MACE-MPA-0 (machine-learned potential) predicts that a neutral Ge vacancy in Nb4B2SnGe [P-6m2] (32-atom cell, from the pure elements) has a ΔEf of 2.55 eV. HSE06 predicts that a neutral arsenic antisite on the phosphorus site (site 3 of 6) in triclinic In₄Al₃P₆As [P1] (28-atom cell, from the pure elements) (remark: doubtful: it includes the strain energy of another functional's geometry) has a ΔEf of 0.08 eV. MACE-MPA-0 (machine-learned potential) predicts that a neutral vanadium antisite on the gallium site in tetragonal VRh₂Ga [P4/mmm] (32-atom cell, from the pure elements) has a ΔEf of 0.93 eV. HSE06 predicts that a neutral zinc-site vacancy (next to 4 Sc, 3 Zn and 4 Zr) in rhombohedral Sc₂Zr₃Zn₂ [R3m] (28-atom cell, from the pure elements) (remark: doubtful: it includes the strain energy of another functional's geometry) has a ΔEf of 1.95 eV. r²SCAN+D3(BJ) predicts that a neutral titanium-site vacancy in a sheet of ZrTi₂Se₆ (27-atom cell, from the pure elements) (remark: doubtful: it includes the strain energy of another functional's geometry) has a ΔEf of 5.28 eV. r²SCAN gives a neutral Cr-on-Pd antisite (site 3 of 4) in ScCr2Pd9 [P4/mmm] (48-atom cell, from the pure elements) (remark: not the ground state) a ΔEf of 0.32 eV. HSE06 gives a neutral nitrogen-site vacancy in tetragonal BaPtN [P4₂/mmc] (24-atom cell, from the pure elements) (remark: doubtful: it includes the strain energy of another functional's geometry) a ΔEf of 1.79 eV. AM05 gives a neutral selenium-site vacancy (site 7 of 7) in monoclinic Cd₇HgSe₇Te [Cm] (32-atom cell, from the pure elements) (remark: doubtful: it includes the strain energy of another functional's geometry) a ΔEf of 3.18 eV. GGA-PBEsol gives a neutral zinc-site vacancy in tetragonal Sc₄Ni₅Zn [P4/mmm] (40-atom cell, from the pure elements) a ΔEf of 1.91 eV. HSE06 predicts that a neutral zirconium antisite on the hafnium site in trigonal Hf₃Zr₃IrSb₂ [P31m] (27-atom cell, from the pure elements) (remark: doubtful: it includes the strain energy of another functional's geometry) has a ΔEf of -0.07 eV. r²SCAN+D3(BJ)-ATM predicts that neutral interstitial hydrogen in cubic Ca₆YSe₈ [Fm3̄m] (30-atom cell, from the pure elements) has a ΔEf of -0.48 eV. PET-OMat-S (machine-learned potential) predicts that a neutral Ge vacancy (site 4 of 14) in Ge7Si [Pm] (32-atom cell, Si-rich) has a ΔEf of 2.37 eV.